formula	case	functional	remark	¹⁷O QCC (C_Q) [MHz]	electric-field-gradient (EFG) asymmetry η
amorphous InGaZnO4 (cooled at 270 K/ps)	O atom (bonded to 3 Ga; to 2 Ga without the defect; 2.74 Å from the defect) at an O vacancy holding one H (charge -1; as H on metal; the missing O was bonded to 1 In and 2 Ga; nearest metals Ga at 1.7 Å, Ga at 1.8 Å, In at 2.5 Å, Ga at 3.4 Å and Zn at 3.4 Å)	r²SCAN	such values missed their lab check; a learned potential made the glass; metals trap two of the electrons, and in HSE06 such forms are almost never as stable as charge +1; includes a lasting rearrangement of the glass	5.93	0.20